Simulation summary

Task: estimate the scalar-relativistic ωB97M-V result for the Ta + Pb system (two neutral atoms in free space) (lowest-lying state found, classical elastic scattering, repulsive part of the interaction, vs. relative kinetic energy) (remark: not checked against measurements).
Answer: momentum-transport cross section for collisions at 100 eV 5.97 Å², momentum-transport cross section for collisions at 300 eV 3.89 Å², momentum-transport cross section for collisions at 1000 eV 2.28 Å² and momentum-transport cross section for collisions at 3000 eV 1.33 Å²